tetragonal TeI4 [I4_1/amd, #141]
functional: PBE0@PBE
calculated band gap: 3.06 eV

tetragonal Ta2RuCu [P4/mmm, #123]
functional: r2SCAN meta-GGA
calculated band gap: 0.00 eV

monoclinic Ti2WCr3C6 [C2/m, #12], ε = -4.5% along [010], all other strain components zero
functional: PBEsol+DMFT
calculated band gap: 0.00 eV

tetragonal NpSb2 [P4/nmm, #129]
functional: HSE06 hybrid DFT
remark: not the ground state
calculated band gap: 0.00 eV

hexagonal PrMg6Ca [P-6m2, #187]
functional: HISS
calculated band gap: 0.00 eV

Cd2Sn2HgTe5 [P1]
functional: HSE06 hybrid DFT
calculated band gap: 0.00 eV

orthorhombic Sn2Cu5Pd [Pmm2, #25]
functional: r2SCAN meta-GGA
calculated band gap: 0.00 eV

trigonal VNbBr6 [P-31m, #162]
functional: DFT-LDA
calculated band gap: 0.00 eV